Task: estimate the GGA-PBEsol result for a (11-20)-oriented film of Au2Bi2InSb (about 9 Å thick (on the ordered crystal's own axes)).
Answer: lattice constant a 8.174 Å, unit-cell parameter b 8.646 Å, mean NN distance 2.815 Å and thickness d from the bottommost to the topmost atom 7.303 Å

Task: estimate the HISS result for the (11-20) facet of O6PtSrTe in P312, No. 149 (5.2 Å film) (remark: doubtful: it includes the strain energy of another functional's geometry).
Answer: surface energy σ 1.5 J m⁻²

Task: estimate the GGA-PBEsol result for neutral interstitial P (P_i) in CoMnP6 in C2/m, No. 12 (32-atom cell, from the pure elements).
Answer: defect formation energy -0.3 eV

Task: estimate the HSE06 result for the (100) surface of Sr2Ag2NiO2Se2 in I4/mmm (4.0 Å film).
Answer: calculated energy band gap 0.0 eV

Q: What does r2SCAN+rVV10 give for Co3Mn2Ni2Pt in Cmmm, No. 65 (remark: doubtful: it includes the strain energy of another functional's geometry)?
A: The enthalpy of formation is -0.2 eV/atom.

Q: What does LDA give for a Sr substitutional on U (Sr_U) in B3ReU in P6_3/mmc, No. 194 (1 in 6)?
A: The substitution energy is 3.1 eV.

Q: What does r²SCAN give for a Cd substitutional on Si (Cd_Si) in copper zinc silicon sulfide in Pmn2_1, No. 31 (1 in 4)?
A: The lattice constant a is 7.376 Å, the unit-cell parameter b is 6.474 Å, the c is 6.180 Å, the average nearest-neighbor distance at the 4-coordinate dopant site is 2.474 Å and the relative change in volume per atom is 2.950 %.

Task: estimate the GGA-PBEsol result for a Sn substitutional on Ga (Sn_Ga) (12-fold site) in AgGa6 in P4/mmm, No. 123 (1 in 24).
Answer: electronic density of states near the Fermi level (within about 0.4 eV) 0.370 states/eV per atom

Q: What does PBEsol+D3 give for the (001) facet of AuCsSe2Te in C2/c, No. 15 (3.6 Å film)?
A: The conduction band minimum below the vacuum level is 2.8 eV.

Q: What does HSE06 give for the (001) facet of ordered W0.2Mo0.8Ge2 in Fmmm, No. 69 (11.7 Å film) (remark: doubtful: it includes the strain energy of another functional's geometry)?
A: The surface energy σ is 2.1 J m⁻².

Q: What does r2SCAN+D3(BJ) give for a Ba substitutional on Sr (Ba_Sr) (site 3 of 3) in Au4GeSr5 in P4/mmm, No. 123 (1 in 20)?
A: The electronic density of states near the Fermi level (within about 0.4 eV) is 0.543 states/eV per atom.

Q: What does GGA-PBEsol give for a neutral monovacancy (V_Rb) in hcp rubidium (36-atom cell)?
A: The electronic density of states near the Fermi level (within about 0.4 eV) is 0.882 states/eV per atom.

Q: What does HSE06 give for TaVW4 in P4/mmm, No. 123 (remark: doubtful: it includes the strain energy of another functional's geometry)?
A: The enthalpy of formation is -0.1 eV/atom.

Q: What does GGA-PBEsol give for a S substitutional on Se (S_Se) (site 2 of 2) in Ag2HgSe3SiTe in Cm, No. 8 (1 in 12)?
A: The electronic density of states near the Fermi level (within about 0.4 eV) is 0.144 states/eV per atom.

Task: estimate the r²SCAN result for the (010) facet of Mn2S4Ti in C2/m, No. 12 (6.6 Å film) (remark: doubtful).
Answer: valence band maximum below the vacuum level 5.4 eV

Q: What does PET-OMat-S (machine-learned potential) give for ordered ZrSn0.125Si0.375Ge0.5 in Cm, No. 8?
A: The transverse elastic wave velocity in the polycrystal is 3.136 km s⁻¹ and the Debye temperature from elastic constants is 389.1 K.